First-principles data

Calculations on a pair made of Lu on the Hf site and Zr on the Hf site in monoclinic HfO2 in P2_1/c (charge +1, spin 1, about C1 symmetry, nucleus: Zr with 7 O at 2.07 to 2.18 Å, part of the defect, 3.69 Å from the atom with the most spin) with DFT-HSE06 (remark: the isotropic part lacks core polarization) yield a ⁹¹Zr anisotropic hyperfine coupling constant b (A∥ = a + 2b) of -0.39 MHz. With DFT-r2SCAN, we obtain for borosilicate glass (4 B : 15 Si) with a single Rh interstitial (charge state 0, averaged over cells) (remark: not checked against measurements; the glass is a bond-switching model) a barrier to diffuse 10 Å from its lowest-energy site of 1.06 eV. Calculations on substitutional Sb on the Ir site in amorphous Ir45Ta55 (averaged over sites) with DFT-r2SCAN (remark: this method missed its lab check; a learned potential made the glass; only 2 sites gave a value; sites were chosen for an easy hop of the host's atom) yield an Ea(vacancy hop) − Ea(Ir self-hop), from barrier difference minus vacancy binding of -0.97 eV. With HSE06 on r2SCAN geometries, we obtain for a Ga atom (bonded to 4 O; 2.97 Å from the defect) at an O vacancy (charge 0; the missing O was bonded to 3 Ga; nearest metals Ga at 2.1 Å, Ga at 2.1 Å, Ga at 2.3 Å, Ga at 3.0 Å and Ga at 3.2 Å) in amorphous Ga2O3 (remark: such values missed their lab check; a learned potential made the glass) a ⁷¹Ga quadrupolar coupling constant C_Q of -9.9 MHz. With HSE06 on r2SCAN geometries, we obtain for interstitial Ni in amorphous Al3O3N (defect charge -1, EF at mid-gap, mean over cells (lowest-energy site in each)) (remark: not checked against measurements; a learned potential made the glass) an E_sol vs. isolated Ni atom of 0.27 eV. Calculations on a C atom (bonded to O and Mo; one of 4 alike) of intact adsorbed Mo(CO)6 on clean (111) surface of Cu2O (surface coverage 0.81 nm⁻²) with PBEsol ΔSCF on r2SCAN+rVV10 geometries (remark: not checked against measurements; another termination may be more stable; the surface is metastable, as it has a lower form; partly dissociated, with a bond stretched by over 18%; includes a rearrangement of the slab; a bond of the surface opens; less sure, as electrons probably drifted into a level that the hole pulls down) yield a C 1s XPS binding-energy shift w.r.t. C bonded to O and Mo in gas-phase hexacarbonylmolybdenum(0) of -1.51 eV. Calculations on Si3Ge (P-4m2) doped with manganese to 7.5×10²⁰ cm⁻³ (6.25% of the germanium sites) (ordered alloy, neutral dopants in a periodic supercell, undoped r2SCAN lattice parameters, without SOC) with LAK on r2SCAN geometries (remark: not checked against measurements) yield a spin magnetic moment per dopant atom of 3 μ_B, a local magnetic moment of Mn of 3.53 μ_B and a moment carried by the atoms neighbouring manganese of -0.36 μ_B. Calculations on the reaction SiH2Cl2* → SiHCl2* + H* on Si-terminated NiSi2(111) precovered with 8.7 Cl per nm² (1.15 nm² cell) with RPBE//rev-vdW-DF2 (remark: the surface itself rearranges; an adsorbed state may be short-lived) yield a reverse reaction barrier with respect to separately adsorbed products of 0.98 eV.